Within PBE+D3, rhombohedral Bi₂Te₃ [R3̄m, #166] (+2.4% equibiaxial strain in (0001)) is found to have an elastic strain energy of 7.729 meV atom⁻¹ and an average in-plane stress (tensile positive) of 1.467 GPa.
Within PET-OMat-S (machine-learned potential), Ru3MnO8 [C2/m] (+3% biaxial strain in the (001) plane, other dimensions held) is found to have an elastic strain energy of 25.25 meV atom⁻¹ and an average in-plane stress (tensile positive) of 11.70 GPa.